DFT results

We ran PBE+D3(BJ) on BiSbTe$_{2}$ (P3m1) and found that its ΔH$_{f}$ is -0.17 eV/atom.
When NaSr$_{2}$CBr (P4mm) is calculated with PET-MAD-S 1.6 (machine-learned potential) (remark: without LO-TO splitting), the highest optical phonon frequency at Γ is 337 1/cm.
When RuCoAl2 (I4/mmm) is calculated with MACE-MPA-0 (machine-learned potential), the ΔH$_{f}$ is -0.64 eV/atom.
When colquiriite LiCaAlF$_{6}$ is calculated with DFT (PBEsol), the average electron effective mass is 0.58 m_0.
We ran DFT (PBEsol) on MoFe (Cmme) (uniaxially strained by -1% along [100]) and found that its N(E) within ~0.2 eV of E$_{F}$ is 0.761 states/eV per atom, its degree of spin polarisation around E$_{F}$ is 3.96 %, its maximum atom-resolved spin moment is 2.220 μ_B, its energy difference ΔE with respect to the unstrained lattice is 1.030 meV atom⁻¹ and its tension-positive uniaxial stress is -2.326 GPa.
We ran DFT (PBE) on ordered Sn$_{0.5}$Si$_{0.5}$O$_{2}$ (Pmn2$_{1}$) (+0.5% (001) biaxial strain) and found that its unit-cell edge length a is 3.001 Å, its b-axis length is 9.231 Å, its length of lattice vector c is 4.450 Å, its crystallographic density D$_{x}$ is 5.679 g/cm3, its average nearest-neighbor distance is 1.875 Å and its smallest first-neighbour distance of oxygen is 1.782 Å.
We ran r2SCAN meta-GGA on ordered NaCl$_{0.8}$Br$_{0.2}$ (I4/mmm) and found that its cell volume per atom is 23.0 Å³/atom.
When ordered Cd$_{0.8}$Zn$_{0.2}$Te (Imm2) (-1% (001) biaxial strain) is calculated with bond-order (force field), the energy difference ΔE with respect to the unstrained lattice is 1.112 meV atom⁻¹ and the mean in-plane normal stress in the tension-positive convention is -0.549 GPa.